DFT results

1. GaTlPAs (space group No. 25), under biaxial strain of +1.5% in the (001) plane, other dimensions fixed: PBEsol elastic strain energy 4.367 meV atom⁻¹, mean in-plane stress (negative in compression) 1.912 GPa
2. SnSi₂Ge₃ (space group No. 156), uniaxial strain ε = +0.5% along [0001]: r²SCAN elastic strain energy 0.278 meV atom⁻¹, longitudinal stress in uniaxial tension (+) or compression (−) 0.752 GPa